DFT results

VPd2Au6 (C2/m, No. 12) by DFT-r2SCAN → g(EF) 0.38 per eV per atom